HSE06 gives As at the Te position (As_Te) in Cu3VS3Te [R3m, No. 160] (1 of 4 replaced) (remark: doubtful: it includes the strain energy of another functional's geometry) a substitutional energy of 1.5 eV.